Q: What does GGA-PBEsol give for AlAs2Ga3P2 [#42] (under +1.8% shear between [010] and [001]) (remark: doubtful)?
A: The relative permittivity εr (electronic contribution, averaged over directions) is 11.11 and the orientationally averaged refractive index in the long-wavelength limit is 3.334.

Task: estimate the EV93 result for AuS2Sc [#160].
Answer: relative permittivity εr (electronic contribution, averaged over directions) 10.07 and orientationally averaged refractive index in the long-wavelength limit 3.173

As measured, SrWO4 (I41/a) has a refractive index of 1.8853 (scheelite, single crystal, at 589.3 nm, along c, minimum deviation prism).
Task: estimate the r²SCAN result for scheelite strontium tungstate [#88].
Answer: relative permittivity εr (electronic contribution, averaged over directions) 3.344, orientationally averaged refractive index in the long-wavelength limit 1.829 and birefringence n∥ − n⊥ relative to the optic axis 0.009

Task: estimate the EV93 result for CaF4Ge [#38].
Answer: relative permittivity εr (electronic contribution, averaged over directions) 2.758 and orientationally averaged refractive index in the long-wavelength limit 1.661

Q: What does GGA-PBEsol give for C4HfSiTi2 [#156] (remark: doubtful)?
A: The relative permittivity εr (electronic contribution, averaged over directions) is 17.99 and the orientationally averaged refractive index in the long-wavelength limit is 4.242.

Q: What does LDA give for AsCa4F2P [#25] (remark: doubtful)?
A: The relative permittivity εr (electronic contribution, averaged over directions) is 7.269 and the orientationally averaged refractive index in the long-wavelength limit is 2.696.

Q: What does LDA give for CGe2Mg3N6 [#12]?
A: The relative permittivity εr (electronic contribution, averaged over directions) is 5.707 and the orientationally averaged refractive index in the long-wavelength limit is 2.389.

Task: estimate the SG4 result for NaRbBi2Te4 [C2] (remark: doubtful).
Answer: relative permittivity εr (electronic contribution, averaged over directions) 9.480 and orientationally averaged refractive index in the long-wavelength limit 3.079

Q: What does GGA-PBEsol give for Cs4P2Zn [#166] ((0001) biaxial strain, ε∥ = +1.6%, ε⊥ = 0) (remark: doubtful)?
A: The relative permittivity εr (electronic contribution, averaged over directions) is 5.233 and the orientationally averaged refractive index in the long-wavelength limit is 2.288.

Q: What does GGA-PBEsol give for As4CdMg [#17] (2:2 superlattice) (remark: doubtful)?
A: The relative permittivity εr (electronic contribution, averaged over directions) is 13.34, the average lattice thermal conductivity at 300 K is 2.515 W/mK, the direction-averaged lattice contribution to the thermal conductivity at 300 K with every element isotopically pure is 2.530 W/mK and the orientationally averaged refractive index in the long-wavelength limit is 3.653.

Task: estimate the HLE16 result for rhombohedral lanthanum gallate [#167] (+3.6% uniaxial strain parallel to [1-100]).
Answer: relative permittivity εr (electronic contribution, averaged over directions) 5.612 and orientationally averaged refractive index in the long-wavelength limit 2.369

Q: What does GGA-PBEsol give for HgNa2Se2 [#139] ((001) biaxial strain, ε∥ = +1.6%, ε⊥ = 0)?
A: The relative permittivity εr (electronic contribution, averaged over directions) is 4.555 and the orientationally averaged refractive index in the long-wavelength limit is 2.134.